With rev-vdW-DF2 on r2SCAN+rVV10 geometries, we obtain for one CO2 molecule in As2Se3 (amorphous) (remark: not checked against measurements; a learned potential made the glass) a ΔE_sol (free gas → lowest-energy site, negative if exothermic, median over 5 cells) of -0.19 eV.